First-principles data

## ordered HfGeSe0.5S0.5 (P4mm)
r²SCAN results
remark: without LO-TO splitting
ω_max(Γ): 266 cm⁻¹

## La2NiZnC (P4/mmm)
HISS results
computed bandgap: 0.00 eV